At the r2SCAN+rVV10 level, MgGaAlTeSe3 [#1] shows a hole effective mass m_h* at 2° to the [11−1] axis of 0.61 m₀, a hole effective mass m_h* at 13° to the [111] axis of 1.9 m₀ and a hole effective mass m_h* at 6° to the [1−10] axis of 6.2 m₀.
At the r²SCAN level, Gd3Si2O8Br [Ima2] shows an effective mass of holes in the c direction of 0.79 m₀, an effective hole mass parallel to b of 6.0 m₀ and a hole effective mass along a of 42 m₀.
According to r²SCAN, DyCuW2O8 [#2] has a hole effective mass at 14° from the b axis of 2.4 m₀, an effective hole mass along a direction tilted 6° from the normal to the b–c plane of 3.7 m₀ and a hole effective mass at 7° from the c axis of 9.1 m₀.
According to r2SCAN+U, MnHfF6 [#148] has a hole effective mass m_h* in the (001) plane of 39 m₀.